First-principles data

Within r2SCAN, TiAgF6 (P-1) is found to have a ΔE_f of -2.8 eV/atom. Sb2STe2 (P2/m) was studied in r2SCAN+D4, where its ΔE_f equals -0.2 eV/atom. Ag2SnSbS4 (P2/m, No. 10) was studied in AM05 (remark: doubtful: it includes the strain energy of another functional's geometry), where its ΔE_f equals -0.2 eV/atom. Within LDA, CCl3F3Si (C2/m, No. 12) (remark: doubtful: it includes the strain energy of another functional's geometry) is found to have a ΔE_f of -1.6 eV/atom. Ni2AgAl3 (P3m1, No. 156) was studied in mBEEF, where its ΔE_f equals -0.2 eV/atom. Ni5GaP (P4/mmm, No. 123) was studied in r2SCAN+rVV10, where its ΔE_f equals -0.5 eV/atom. Ba3Ta2O3S4 (P63, No. 173) was studied in SevenNet-0 (machine-learned potential), where its ΔE_f equals -2.2 eV/atom. Cr3NiN (P-4m2, No. 115) was studied in r2SCAN, where its ΔE_f equals 0.0 eV/atom. Within HSE06, ScNi4Zn (F-43m) (remark: doubtful: it includes the strain energy of another functional's geometry) is found to have a ΔE_f of -0.3 eV/atom. Within PET-MAD-S 1.6 (machine-learned potential), Ga4B3P7 (Imm2) is found to have a ΔE_f of -0.3 eV/atom. Zn2Cd2S2SeTe (Aem2, No. 39) was studied in LAK (remark: doubtful: it includes the strain energy of another functional's geometry), where its ΔE_f equals -0.8 eV/atom. Within PET-OMat-S+D3(BJ) (machine-learned potential), Hg4SnTe4Se (Cm, No. 8) is found to have a ΔE_f of -0.1 eV/atom.